formula & system & functional & remark & reaction energy with each species adsorbed separately [eV] \\
\hline
the reaction Ru(EtCp)(dmpd)* + O* → Ru(cyclo[C(CH2CH2)CHCHCHCH])(dmpd)* + OH* on Ru(10-11) & dmpd: 2,4-dimethylpentadienyl & optB88-vdW//rev-vdW-DF2 & this method puts whole depositions too far uphill & -2.74 \\
the reaction MoOF2* → MoF2* + O* on Mo(321) & - & r2SCAN+rVV10//rev-vdW-DF2 & this method puts whole depositions too far uphill & -0.23 \\